DFT results

Formula	Symmetry	Case	Theory	Remark	Result
SnWMoS6	Cm	uniaxial [010] strain of +2%, laterally clamped	SCAN+rVV10	-	calculated minimum vertical band gap 0.655 eV
NiAu2In	P4/mmm	-	PET-OMat-S (machine-learned potential)	without LO-TO splitting	highest phonon wavenumber at q = 0 (without LO–TO splitting) 163 1/cm
Er2BiN2	I4/mmm	-	MGGAC	-	calculated electronic band gap 0.00 eV
MgTaAu2	I4/mmm	-	HSE06 hybrid DFT	-	calculated electronic band gap 0.00 eV